Task: estimate the r2SCAN result for rhombohedral Cd₂HfTiO₆ (R3).
Answer: ΔEf -2.6 eV per atom

Task: estimate the HSEsol result for CsInBr3 (Fm-3m).
Answer: theoretical minimum direct band gap 1.92 eV, density 4.40 g/cm³ and energy relative to competing phases 31 meV atom⁻¹